Simulation summary

| crystal | system | theory | remark | broken back-bond count per simulation cell |
|---|---|---|---|---|
| Al(100) slab, initially bare, with S surface coverage of 9.4 atoms per square nanometre | 1.27 nm² supercell | r²SCAN+rVV10 | a rebuilt layer, which a real surface needn't reach | 26 |